Calculated properties

Within r2SCAN+rVV10, a Ta_HfV_S defect pair in a free-standing 1T-HfS₂ monolayer (remark: depends on the cell's size; a lower bound, as the guest's own compounds aren't counted; not checked against measurements) is found to have a formation energy when neutral (Hf-rich, with Ta from bcc Ta) of 3.43 eV and a formation energy when neutral (S-rich, with Ta from bcc Ta) of 0.83 eV.

A surface O atom (bonded to Si, and to Al of the adsorbate; 0.4 Å below the adsorbate-free surface's top heavy atom) beside the adsorbed product of the step O-AlEt2* → O-AlHEt* + CH2=CH2 (earlier: AlEt3 monomer binds at O-H and loses Et as C2H6) on α-cristobalite SiO₂(101) slab with single (Q3) silanols at a coverage of 4.9 nm⁻² (adsorption density 0.61 nm⁻²) was studied in r2SCAN+rVV10 (remark: the product may have lower forms), where its bond length O-Si equals 1.59 Å and its bond length O-Al (to the adsorbate) equals 1.74 Å.